Relaxed structures from a DFT study of these cases, among others:
- the reaction 1/2 Cl2(g) → Cl(surface) on initially bare Si(100), with buckled dimers (p(2×2)), after adsorbing 1.7 Cl per nm²
- the reaction Cl(g) → Cl(surface) on initially bare Si(100), with buckled dimers (p(2×2)), after adsorbing 1.7 Cl per nm²
- the reaction HCl(g) → Cl(surface) + 1/2 H2(g) on initially bare Si(100), with buckled dimers (p(2×2)), after adsorbing 1.7 Cl per nm²
- the removal of one surface atom as SiCl(g) on initially bare Si(100), with buckled dimers (p(2×2)), after adsorbing 1.7 Cl per nm²
- the removal of one surface atom as SiCl2(g) on initially bare Si(100), with buckled dimers (p(2×2)), after adsorbing 1.7 Cl per nm²
- the removal of one surface atom as Si(g) on bare Si(100), with buckled dimers (p(2×2))
- the reaction 1/2 Cl2(g) → Cl(surface) on initially bare Si(100), with buckled dimers (p(2×2)), after adsorbing 3.4 Cl per nm²
- the reaction Cl(g) → Cl(surface) on initially bare Si(100), with buckled dimers (p(2×2)), after adsorbing 3.4 Cl per nm²

They can include metastable forms and reference structures, such as a clean host or a free molecule. Learned potentials proposed many of the starting structures, and made any amorphous part.

The surface at one coverage (Cl2H16Si56), relaxed in r2SCAN+rVV10 with the first 32 atoms held:
74
Lattice="10.8715 0 0 0 10.8715 0 0 0 29" pbc="T T F"
H 0.814 0.797 2.007
H 6.227 0.815 2
H 1.92 1.904 2.007
H 7.338 1.927 2
H 3.515 3.532 2.007
H 8.969 3.509 2
H 4.622 4.638 2.007
H 10.08 4.62 2
H 6.25 6.233 2.007
H 0.791 6.251 2
H 7.356 7.339 2.007
H 1.903 7.362 2
H 3.533 8.945 2
H 8.951 8.968 2.007
H 4.644 10.056 2
H 10.057 10.074 2.007
Si 0 0 2.929
Si 5.436 0 2.929
Si 2.718 2.718 2.929
Si 8.154 2.718 2.929
Si 0 5.436 2.929
Si 5.436 5.436 2.929
Si 2.718 8.154 2.929
Si 8.154 8.154 2.929
Si 4.077 1.359 4.287
Si 9.513 1.359 4.287
Si 1.359 4.077 4.287
Si 6.795 4.077 4.287
Si 4.077 6.795 4.287
Si 9.513 6.795 4.287
Si 1.359 9.513 4.287
Si 6.795 9.513 4.287
Si 8.144 0.01 5.647
Si 5.472 2.677 5.645
Si 10.828 2.762 5.638
Si 2.708 5.446 5.647
Si 8.161 5.429 5.647
Si 0.041 8.117 5.645
Si 5.391 8.199 5.642
Si 2.738 10.851 5.64
Si 1.344 1.373 6.881
Si 4.089 4.055 6.919
Si 6.77 6.82 6.908
Si 9.534 9.499 6.918
Si 6.805 1.334 7.092
Si 9.493 4.096 7.094
Si 1.384 6.784 7.092
Si 4.063 9.527 7.107
Si 2.728 2.678 8.221
Si 5.436 5.436 8.241
Si 8.153 8.153 8.242
Si 0.04 10.861 8.221
Si 5.441 -0.001 8.516
Si 8.137 2.725 8.489
Si 10.865 5.453 8.489
Si 2.719 8.148 8.516
Si 9.604 1.307 9.708
Si 1.41 3.985 9.708
Si 4.044 1.479 9.753
Si 6.648 4.075 9.771
Si 4.234 6.801 9.781
Si 9.516 6.942 9.772
Si 6.788 9.355 9.781
Si 1.239 9.545 9.753
Si 3.478 4.722 10.5
Si 7.458 6.133 10.508
Si 8.867 10.11 10.5
Si 2.262 0.456 10.91
Si 0.554 2.163 10.933
Si 5.003 3.12 11.199
Si 5.886 7.703 11.237
Si 10.471 8.587 11.2
Cl 0.022 2.697 12.862
Cl 2.754 10.836 12.861

The surface at one coverage (Cl4H16Si56), relaxed in r2SCAN+rVV10 with the first 32 atoms held:
76
Lattice="10.8715 0 0 0 10.8715 0 0 0 29" pbc="T T F"
H 0.814 0.797 2.007
H 6.227 0.815 2
H 1.92 1.904 2.007
H 7.338 1.927 2
H 3.515 3.532 2.007
H 8.969 3.509 2
H 4.622 4.638 2.007
H 10.08 4.62 2
H 6.25 6.233 2.007
H 0.791 6.251 2
H 7.356 7.339 2.007
H 1.903 7.362 2
H 3.533 8.945 2
H 8.951 8.968 2.007
H 4.644 10.056 2
H 10.057 10.074 2.007
Si 0 0 2.929
Si 5.436 0 2.929
Si 2.718 2.718 2.929
Si 8.154 2.718 2.929
Si 0 5.436 2.929
Si 5.436 5.436 2.929
Si 2.718 8.154 2.929
Si 8.154 8.154 2.929
Si 4.077 1.359 4.287
Si 9.513 1.359 4.287
Si 1.359 4.077 4.287
Si 6.795 4.077 4.287
Si 4.077 6.795 4.287
Si 9.513 6.795 4.287
Si 1.359 9.513 4.287
Si 6.795 9.513 4.287
Si 8.144 0.01 5.648
Si 10.831 2.759 5.638
Si 2.708 5.446 5.648
Si 8.172 5.417 5.64
Si 0.03 8.124 5.65
Si 5.395 8.194 5.638
Si 2.736 10.853 5.64
Si 5.465 2.688 5.65
Si 1.345 1.373 6.886
Si 4.087 4.067 6.939
Si 6.78 6.809 6.886
Si 9.522 9.503 6.939
Si 6.809 1.345 7.082
Si 9.502 4.087 7.099
Si 1.373 6.781 7.082
Si 4.066 9.523 7.099
Si 2.725 2.677 8.235
Si 5.476 5.428 8.235
Si 8.161 8.113 8.235
Si 0.041 10.864 8.235
Si 5.436 0.014 8.494
Si 8.139 2.718 8.494
Si 0 5.45 8.494
Si 2.704 8.154 8.494
Si 9.613 1.315 9.728
Si 1.404 3.977 9.727
Si 4.177 6.75 9.728
Si 6.84 9.413 9.727
Si 4.044 1.472 9.76
Si 6.682 4.11 9.761
Si 9.479 6.907 9.76
Si 1.246 9.546 9.761
Si 3.492 4.662 10.501
Si 8.927 10.099 10.5
Si 2.27 0.448 10.923
Si 7.705 5.884 10.923
Si 0.563 2.156 10.957
Si 5.999 7.591 10.957
Si 5.047 3.107 11.171
Si 10.481 8.544 11.169
Cl 0.061 2.658 12.894
Cl 8.189 5.401 12.874
Cl 5.497 8.093 12.894
Cl 2.754 10.837 12.874

The surface at one coverage (Cl4H16Si56), relaxed in r2SCAN+rVV10 with the first 32 atoms held:
76
Lattice="10.8715 0 0 0 10.8715 0 0 0 29" pbc="T T F"
H 0.814 0.797 2.007
H 6.227 0.815 2
H 1.92 1.904 2.007
H 7.338 1.927 2
H 3.515 3.532 2.007
H 8.969 3.509 2
H 4.622 4.638 2.007
H 10.08 4.62 2
H 6.25 6.233 2.007
H 0.791 6.251 2
H 7.356 7.339 2.007
H 1.903 7.362 2
H 3.533 8.945 2
H 8.951 8.968 2.007
H 4.644 10.056 2
H 10.057 10.074 2.007
Si 0 0 2.929
Si 5.436 0 2.929
Si 2.718 2.718 2.929
Si 8.154 2.718 2.929
Si 0 5.436 2.929
Si 5.436 5.436 2.929
Si 2.718 8.154 2.929
Si 8.154 8.154 2.929
Si 4.077 1.359 4.287
Si 9.513 1.359 4.287
Si 1.359 4.077 4.287
Si 6.795 4.077 4.287
Si 4.077 6.795 4.287
Si 9.513 6.795 4.287
Si 1.359 9.513 4.287
Si 6.795 9.513 4.287
Si 8.146 0.009 5.647
Si 5.474 2.688 5.643
Si 10.837 2.757 5.646
Si 8.171 5.415 5.645
Si 2.7 5.457 5.645
Si 0.035 8.115 5.646
Si 5.397 8.184 5.643
Si 2.726 10.862 5.647
Si 1.345 1.38 6.923
Si 4.096 4.077 6.907
Si 6.776 6.794 6.907
Si 9.527 9.491 6.924
Si 6.817 1.353 7.086
Si 9.508 4.092 7.1
Si 1.363 6.779 7.1
Si 4.054 9.518 7.086
Si 2.708 2.755 8.228
Si 5.436 5.436 8.246
Si 8.163 8.117 8.229
Si 0 0 8.261
Si 5.436 0 8.464
Si 8.171 2.707 8.504
Si 0 5.436 8.52
Si 2.701 8.165 8.504
Si 4.026 1.446 9.709
Si 6.731 4.141 9.733
Si 4.141 6.731 9.733
Si 6.845 9.425 9.71
Si 9.668 1.37 9.797
Si 1.395 3.954 9.76
Si 9.476 6.918 9.76
Si 1.203 9.501 9.797
Si 1.966 0.707 10.516
Si 8.906 10.164 10.515
Si 4.913 3.245 10.942
Si 3.187 4.94 10.933
Si 7.685 5.932 10.933
Si 5.959 7.626 10.942
Si 0.448 2.318 11.215
Si 10.423 8.554 11.216
Cl 5.399 2.679 12.87
Cl 2.686 5.443 12.873
Cl 8.185 5.427 12.873
Cl 5.473 8.191 12.87

The surface at one coverage (Cl6H16Si56), relaxed in r2SCAN+rVV10 with the first 32 atoms held:
78
Lattice="10.8715 0 0 0 10.8715 0 0 0 29" pbc="T T F"
H 0.814 0.797 2.007
H 6.227 0.815 2
H 1.92 1.904 2.007
H 7.338 1.927 2
H 3.515 3.532 2.007
H 8.969 3.509 2
H 4.622 4.638 2.007
H 10.08 4.62 2
H 6.25 6.233 2.007
H 0.791 6.251 2
H 7.356 7.339 2.007
H 1.903 7.362 2
H 3.533 8.945 2
H 8.951 8.968 2.007
H 4.644 10.056 2
H 10.057 10.074 2.007
Si 0 0 2.929
Si 5.436 0 2.929
Si 2.718 2.718 2.929
Si 8.154 2.718 2.929
Si 0 5.436 2.929
Si 5.436 5.436 2.929
Si 2.718 8.154 2.929
Si 8.154 8.154 2.929
Si 4.077 1.359 4.287
Si 9.513 1.359 4.287
Si 1.359 4.077 4.287
Si 6.795 4.077 4.287
Si 4.077 6.795 4.287
Si 9.513 6.795 4.287
Si 1.359 9.513 4.287
Si 6.795 9.513 4.287
Si 8.136 0.02 5.643
Si 5.465 2.682 5.641
Si 10.847 2.742 5.646
Si 8.165 5.424 5.646
Si 2.698 5.454 5.643
Si 0.036 8.125 5.641
Si 5.407 8.182 5.648
Si 2.736 10.853 5.648
Si 1.356 1.362 6.93
Si 4.075 4.059 6.904
Si 6.786 6.803 6.933
Si 9.531 9.514 6.904
Si 6.793 1.346 7.089
Si 9.504 4.085 7.073
Si 1.372 6.796 7.089
Si 4.07 9.519 7.09
Si 10.868 0 8.247
Si 2.718 2.722 8.247
Si 5.397 5.443 8.234
Si 8.146 8.192 8.234
Si 8.154 2.723 8.471
Si 10.867 5.436 8.471
Si 2.732 8.149 8.501
Si 5.44 10.858 8.501
Si 9.57 1.295 9.727
Si 4.008 1.427 9.734
Si 1.423 4.019 9.727
Si 6.696 4.119 9.721
Si 9.47 6.894 9.721
Si 1.29 9.581 9.734
Si 4.197 6.759 9.761
Si 6.83 9.393 9.761
Si 7.387 6.202 10.502
Si 2.206 0.512 10.944
Si 0.494 2.224 10.936
Si 3.207 4.973 10.934
Si 8.616 10.383 10.934
Si 4.893 3.243 10.951
Si 10.347 8.696 10.951
Si 5.832 7.757 11.176
Cl 2.715 0.003 12.876
Cl 8.122 0 12.876
Cl 10.844 2.746 12.863
Cl 5.434 2.785 12.886
Cl 2.718 5.467 12.876
Cl 10.805 8.155 12.886

The surface at one coverage (Cl8H16Si56), relaxed in r2SCAN+rVV10 with the first 32 atoms held:
80
Lattice="10.8715 0 0 0 10.8715 0 0 0 29" pbc="T T F"
H 0.814 0.797 2.007
H 6.227 0.815 2
H 1.92 1.904 2.007
H 7.338 1.927 2
H 3.515 3.532 2.007
H 8.969 3.509 2
H 4.622 4.638 2.007
H 10.08 4.62 2
H 6.25 6.233 2.007
H 0.791 6.251 2
H 7.356 7.339 2.007
H 1.903 7.362 2
H 3.533 8.945 2
H 8.951 8.968 2.007
H 4.644 10.056 2
H 10.057 10.074 2.007
Si 0 0 2.929
Si 5.436 0 2.929
Si 2.718 2.718 2.929
Si 8.154 2.718 2.929
Si 0 5.436 2.929
Si 5.436 5.436 2.929
Si 2.718 8.154 2.929
Si 8.154 8.154 2.929
Si 4.077 1.359 4.287
Si 9.513 1.359 4.287
Si 1.359 4.077 4.287
Si 6.795 4.077 4.287
Si 4.077 6.795 4.287
Si 9.513 6.795 4.287
Si 1.359 9.513 4.287
Si 6.795 9.513 4.287
Si 8.134 0.02 5.644
Si 5.46 2.694 5.644
Si 10.848 2.742 5.644
Si 8.174 5.416 5.645
Si 2.698 5.456 5.644
Si 0.024 8.13 5.644
Si 5.412 8.178 5.644
Si 2.738 10.852 5.645
Si 1.357 1.361 6.923
Si 4.079 4.075 6.923
Si 6.793 6.797 6.923
Si 9.514 9.511 6.923
Si 6.796 1.357 7.079
Si 9.511 4.078 7.079
Si 1.361 6.793 7.079
Si 4.075 9.514 7.079
Si 0 0 8.244
Si 2.718 2.718 8.244
Si 5.436 5.436 8.244
Si 8.154 8.153 8.244
Si 5.436 -0.001 8.475
Si 8.154 2.717 8.475
Si 0 5.435 8.475
Si 2.718 8.153 8.475
Si 9.578 1.292 9.725
Si 4.011 1.424 9.725
Si 1.425 4.01 9.725
Si 6.729 4.142 9.725
Si 4.143 6.728 9.725
Si 9.447 6.86 9.724
Si 6.861 9.446 9.725
Si 1.293 9.578 9.725
Si 2.215 0.501 10.939
Si 0.505 2.212 10.937
Si 4.933 3.22 10.938
Si 3.222 4.931 10.937
Si 7.651 5.937 10.939
Si 5.94 7.648 10.937
Si 10.368 8.656 10.938
Si 8.657 10.367 10.938
Cl 2.714 0.004 12.873
Cl 0.009 2.709 12.872
Cl 5.431 2.723 12.873
Cl 2.726 5.426 12.873
Cl 8.149 5.44 12.873
Cl 5.444 8.144 12.872
Cl 10.866 8.159 12.873
Cl 8.162 10.863 12.873

The surface at one coverage (Cl10H16Si56), relaxed in r2SCAN+rVV10 with the first 32 atoms held:
82
Lattice="10.8715 0 0 0 10.8715 0 0 0 29" pbc="T T F"
H 0.814 0.797 2.007
H 6.227 0.815 2
H 1.92 1.904 2.007
H 7.338 1.927 2
H 3.515 3.532 2.007
H 8.969 3.509 2
H 4.622 4.638 2.007
H 10.08 4.62 2
H 6.25 6.233 2.007
H 0.791 6.251 2
H 7.356 7.339 2.007
H 1.903 7.362 2
H 3.533 8.945 2
H 8.951 8.968 2.007
H 4.644 10.056 2
H 10.057 10.074 2.007
Si 0 0 2.929
Si 5.436 0 2.929
Si 2.718 2.718 2.929
Si 8.154 2.718 2.929
Si 0 5.436 2.929
Si 5.436 5.436 2.929
Si 2.718 8.154 2.929
Si 8.154 8.154 2.929
Si 4.077 1.359 4.287
Si 9.513 1.359 4.287
Si 1.359 4.077 4.287
Si 6.795 4.077 4.287
Si 4.077 6.795 4.287
Si 9.513 6.795 4.287
Si 1.359 9.513 4.287
Si 6.795 9.513 4.287
Si 0.004 2.712 5.639
Si 5.461 2.701 5.642
Si 8.183 5.405 5.632
Si 0.009 8.14 5.643
Si 5.383 8.214 5.626
Si 2.731 10.857 5.644
Si 8.13 0.013 5.669
Si 2.709 5.448 5.666
Si 6.779 6.825 6.837
Si 1.372 1.34 6.965
Si 9.533 4.037 7.04
Si 4.115 4.073 6.962
Si 9.498 9.485 6.968
Si 6.781 1.378 7.088
Si 1.339 6.805 7.063
Si 4.062 9.551 7.093
Si 5.518 5.487 8.227
Si 2.77 2.691 8.284
Si 8.107 8.076 8.258
Si 10.859 10.849 8.289
Si 10.843 5.422 8.432
Si 5.412 0.056 8.509
Si 8.161 2.734 8.476
Si 2.681 8.179 8.453
Si 4.136 6.75 9.637
Si 1.441 4.028 9.663
Si 7.001 4.412 9.692
Si 9.168 6.532 9.689
Si 6.846 9.463 9.686
Si 9.546 1.278 9.76
Si 1.218 9.5 9.782
Si 4.066 1.499 9.879
Si 0.479 2.28 10.889
Si 3.221 4.997 10.884
Si 10.207 8.407 10.903
Si 8.658 10.277 10.932
Si 2.114 0.525 11.006
Si 5.099 3.451 10.979
Si 5.547 8.029 10.996
Cl 6.733 6.865 12.23
Cl 4.383 9.134 12.266
Cl 2.564 5.713 12.701
Cl 0.114 2.942 12.807
Cl 10.68 7.991 12.863
Cl 8.213 10.631 12.909
Cl 2.092 0.201 13.047
Si 5.781 3.121 13.214
Cl 7.819 3.283 13.173
Cl 5.26 1.284 13.914
Cl 5.113 4.49 14.561

The surface at one coverage (Cl12H16Si56), relaxed in r2SCAN+rVV10 with the first 32 atoms held:
84
Lattice="10.8715 0 0 0 10.8715 0 0 0 29" pbc="T T F"
H 0.814 0.797 2.007
H 6.227 0.815 2
H 1.92 1.904 2.007
H 7.338 1.927 2
H 3.515 3.532 2.007
H 8.969 3.509 2
H 4.622 4.638 2.007
H 10.08 4.62 2
H 6.25 6.233 2.007
H 0.791 6.251 2
H 7.356 7.339 2.007
H 1.903 7.362 2
H 3.533 8.945 2
H 8.951 8.968 2.007
H 4.644 10.056 2
H 10.057 10.074 2.007
Si 0 0 2.929
Si 5.436 0 2.929
Si 2.718 2.718 2.929
Si 8.154 2.718 2.929
Si 0 5.436 2.929
Si 5.436 5.436 2.929
Si 2.718 8.154 2.929
Si 8.154 8.154 2.929
Si 4.077 1.359 4.287
Si 9.513 1.359 4.287
Si 1.359 4.077 4.287
Si 6.795 4.077 4.287
Si 4.077 6.795 4.287
Si 9.513 6.795 4.287
Si 1.359 9.513 4.287
Si 6.795 9.513 4.287
Si 5.429 2.709 5.64
Si 8.153 5.424 5.633
Si 2.703 5.488 5.625
Si 0.014 8.15 5.646
Si 8.169 10.852 5.605
Si 10.866 2.735 5.653
Si 5.411 8.163 5.682
Si 2.744 10.836 5.669
Si 6.793 1.29 6.948
Si 4.048 4.121 6.933
Si 1.382 1.36 6.961
Si 9.502 4.101 7.029
Si 6.772 6.747 6.979
Si 1.417 6.876 7.048
Si 9.517 9.511 6.969
Si 4.073 9.495 7.144
Si 0.011 0.02 8.295
Si 2.728 2.749 8.289
Si 8.114 2.66 8.296
Si 0.039 5.499 8.322
Si 8.113 8.137 8.268
Si 5.419 5.395 8.357
Si 5.487 0.002 8.459
Si 2.714 8.174 8.617
Si 4.572 1.904 9.546
Si 6.311 3.524 9.478
Si 9.403 1.263 9.638
Si 9.658 7.008 9.59
Si 1.256 4.021 9.661
Si 6.803 9.389 9.764
Si 4.047 6.537 9.872
Si 1.397 9.828 9.886
Si 0.076 2.417 10.904
Cl 8.688 5.745 10.895
Si 10.431 8.788 10.949
Si 8.593 10.356 10.943
Si 2.918 4.749 11.114
Si 5.385 8.033 11.119
Si 1.779 0.876 11.412
Cl 6.706 3.576 11.52
Si 3.635 2.411 11.626
Cl 4.054 9.37 11.978
Cl 10.279 3.196 12.689
Cl 6.355 7.205 12.717
Cl 10.6 8.002 12.841
Cl 8.111 0.04 12.863
Cl 2.329 5.677 12.859
Cl 1.329 0.08 13.269
Si 4.244 2.423 13.928
Cl 5.523 3.911 14.484
Cl 5.016 0.649 14.554
Cl 2.517 2.789 14.95

The surface at one coverage (Cl16H16Si56), relaxed in r2SCAN+rVV10 with the first 32 atoms held:
88
Lattice="10.8715 0 0 0 10.8715 0 0 0 29" pbc="T T F"
H 0.814 0.797 2.007
H 6.227 0.815 2
H 1.92 1.904 2.007
H 7.338 1.927 2
H 3.515 3.532 2.007
H 8.969 3.509 2
H 4.622 4.638 2.007
H 10.08 4.62 2
H 6.25 6.233 2.007
H 0.791 6.251 2
H 7.356 7.339 2.007
H 1.903 7.362 2
H 3.533 8.945 2
H 8.951 8.968 2.007
H 4.644 10.056 2
H 10.057 10.074 2.007
Si 0 0 2.929
Si 5.436 0 2.929
Si 2.718 2.718 2.929
Si 8.154 2.718 2.929
Si 0 5.436 2.929
Si 5.436 5.436 2.929
Si 2.718 8.154 2.929
Si 8.154 8.154 2.929
Si 4.077 1.359 4.287
Si 9.513 1.359 4.287
Si 1.359 4.077 4.287
Si 6.795 4.077 4.287
Si 4.077 6.795 4.287
Si 9.513 6.795 4.287
Si 1.359 9.513 4.287
Si 6.795 9.513 4.287
Si 2.704 0.014 5.625
Si 10.829 2.761 5.598
Si 5.423 8.166 5.568
Si 8.154 0.011 5.692
Si 5.468 2.694 5.654
Si 2.707 5.436 5.692
Si 8.167 5.422 5.668
Si 0.024 8.121 5.654
Si 1.306 1.413 6.897
Si 6.757 6.832 6.905
Si 4.09 9.5 6.923
Si 4.109 4.044 6.994
Si 9.547 9.481 6.994
Si 6.819 1.4 7.115
Si 9.534 4.055 7.074
Si 1.318 6.771 7.116
Si 0.039 0.02 8.285
Si 2.698 2.68 8.286
Si 5.473 5.446 8.279
Si 8.145 8.117 8.279
Si 2.763 8.177 8.346
Si 5.412 10.826 8.345
Si 8.227 2.729 8.55
Si 10.86 5.363 8.55
Si 3.562 0.855 9.465
Si 1.863 10.028 9.465
Si 7.236 4.641 9.604
Si 8.948 6.353 9.605
Si 4.133 6.794 9.634
Si 6.796 9.457 9.633
Si 9.641 1.253 9.822
Si 1.465 3.951 9.821
Si 5.761 7.83 10.945
Si 2.824 5.453 11.028
Si 8.138 10.765 11.027
Si 0.171 2.549 11.233
Cl 3.772 1.408 11.443
Si 7.436 6.153 11.429
Cl 1.309 9.823 11.444
Cl 9.648 3.94 11.938
Cl 7.007 1.229 12.101
Cl 1.488 6.587 12.099
Cl 4.184 4.634 12.345
Cl 8.956 9.401 12.341
Cl 4.807 8.788 12.506
Si 0.817 1.907 13.482
Si 7.709 5.877 13.787
Cl 9.862 1.347 14.253
Cl 1.355 3.738 14.258
Cl 7.24 3.979 14.365
Cl 9.604 6.352 14.367
Cl 4.213 0.905 14.649
Cl 1.886 9.396 14.643
Si 2.22 0.525 14.811
Cl 6.464 7.115 14.813
Cl 1.653 1.073 16.692
